Simulation summary

DFT (PBEsol) gives tetragonal Cr2Mn3Al (P4/mmm) (+3% (001) biaxial strain, out-of-plane dimension fixed) a density of states within about 0.2 eV of the Fermi level of 0.768 states/eV per atom, an energy relative to the unstrained cell of 36.27 meV/atom and a mean in-plane stress, positive in tension of 16.22 GPa.